1. TaNbCo3Al3 in P4mm, +1% biaxial strain in the (001) plane: DFT (PBEsol) density of states within about 0.2 eV of the Fermi level 0.839 states/eV per atom, energy relative to the unstrained cell 1.489 meV/atom, mean in-plane stress, positive in tension 1.928 GPa
2. Cu5PO4Te in P4/nmm: HSE06 hybrid DFT computed smallest direct gap 1.998 eV
3. Cd3S2Se in C2/c: DFT (PBEsol) bulk modulus 79 GPa
4. Nb4Li3 in P6/mmm: PET-OMat-S (machine-learned potential) (remark: without LO-TO splitting) highest zone-center phonon frequency 570 cm-1